| compound | system | theory | remark | result |
|---|---|---|---|---|
| a-SiO$_2$ with an OH site density of 4.1 sites/nm² | reaction O-H* + SiH2I2 → O-SiHI2* + H2, 1.45 nm² supercell | optB88-vdW//r2SCAN+rVV10 | r2SCAN+rVV10 missed its lab check on barriers; one patch of a glass that a learned potential made; the slab has a lower form | E$_a$ from the adsorbed state 1.44 eV; ΔE$_{TS}$ (vs. separated reactants) 0.54 eV |
| H-terminated Si(100)-(2×1), one H per dimer atom | etch step H2O2(g) → H2O (near the surface, with no covalent bond to it) + O (on the site's own Si and its neighbour Si), with the surface's Si-Si parted (the first reaction of H2O2 near the Si-H end group's bond of (*Si)2(*SiH)SiH), 1.18 nm² surface cell | ωB97M-V//r2SCAN+rVV10 | r2SCAN+rVV10 missed its lab check on barriers; another bond may react more easily | intrinsic activation energy (relative to the adsorbed reactant) 1.47 eV; apparent activation barrier relative to the separated reactants 1.17 eV; reverse activation energy 6.67 eV; overall energy barrier (largest energy rise from any state to any later state) 1.47 eV |